scandium titanium tantalum oxide (ScTiTa2O8) (P2, No. 3) / PBEsol / formation energy from the elements -3.1 eV per atom
CoNiRu intermetallic (P3m1, No. 156) / RPA@PBEsol (remark: doubtful: it includes the strain energy of another functional's geometry) / formation energy from the elements 0.1 eV per atom